First-principles data

Within DFT (r2SCAN), AlIn3PAs2Sb (Amm2) is found to have a density of states within about 0.4 eV of the Fermi level of 0.432 states/eV per atom and an energy of mixing from In4PAs2Sb and Al4PAs2Sb in the Cmmm structure of 15.72 meV/atom.

Hf<sub>2</sub>TaTiSi<sub>8</sub> (Pm, no. 6) was studied in DFT-PBEsol, where its density of states within about 0.4 eV of the Fermi level equals 0.343 states/eV per atom and its energy of mixing from HfTiSi4 and HfTaSi4 in the P21/m structure equals -3.814 meV/atom.

The neutral H interstitial (H<sub>i</sub>) in ordered Ta<sub>0.5</sub>Nb<sub>0.5</sub>C (P3m1, no. 156) (36-atom supercell) was studied in DFT-PBEsol, where its density of states within about 0.4 eV of the Fermi level equals 0.398 states/eV per atom.

Within DFT (LDA), Pt substituting for Ni in RuNi (R-3m) (under -0.8% of biaxial strain in the (0001) plane ({111} on the underlying cubic axes), 6.25% Pt) is found to have a density of states within about 0.4 eV of the Fermi level of 1.327 states/eV per atom.

Within DFT (r2SCAN), a substitutional K impurity at the Ba site (K<sub>Ba</sub>) in BaPtP (P2<sub>1</sub>3, no. 198) (1 out of 8) is found to have a density of states within about 0.4 eV of the Fermi level of 0.367 states/eV per atom.

Within rev-vdW-DF2, Ti<sub>2</sub>ZrS<sub>3</sub>Se<sub>3</sub> (P3m1, no. 156) is found to have a density of states within about 0.4 eV of the Fermi level of 0.273 states/eV per atom.

La<sub>3</sub>Al<sub>11</sub> (C2/m, no. 12) was studied in DFT (r2SCAN), where its density of states within about 0.4 eV of the Fermi level equals 0.325 states/eV per atom.

Within DFT-PBEsol, a neutral B interstitial in RuB2 (Pmmn) (24-atom cell) is found to have a density of states within about 0.4 eV of the Fermi level of 0.277 states/eV per atom.